Computed values

| Compound | Case | Method | Remark | Surface preparation energy (distortion to the adsorption geometry) [eV] | Molecular deformation energy on adsorption [eV] | Adsorbate-slab interaction energy, excluding deformation energies [eV] | Nonlocal dispersion contribution to the adsorption energy [eV] | Adsorption ΔZPE [eV] | Maximum adsorbate vibrational wavenumber (harmonic approximation) [cm⁻¹] |
|---|---|---|---|---|---|---|---|---|---|
| MoCl5 on an a-SiO2 surface with an OH density of 4.1 nm⁻² | adsorbed without dissociation, 0.69/nm² | r2SCAN+rVV10 | one small patch, and a learned potential made the glass; the surface is metastable, as it has a lower form | 0.33 | 0.52 | -1.88 | -0.32 | 0.02 | 409 |